Simulation summary

formula  symmetry  case  theory  result
Bi1 Ge1 Te3  P-1  neutral vacant Te site (3-fold site), 30-atom simulation cell, with respect to the elemental phases  r2SCAN+rVV10  formation energy 0.74 eV
ordered PbS₀.₂Se₀.₄Te₀.₄ (010) surface  C2/m  d_slab = 8.8 Å  optPBE-vdW  calculated direct gap E_g,dir 1.132 eV